First-principles data

RbPbCrCl6 in P312 by r²SCAN+U+rVV10 -> principal EFG component Vzz at the Cr site 0.011 ×10²¹ V/m², ηQ(Cr) 0.09, abs(CQ) for Cr 0.038 MHz, highest-frequency Cr NQR line 0.019 MHz, principal EFG component Vzz at the Cl site 10.4 ×10²¹ V/m², ηQ(Cl) 0.73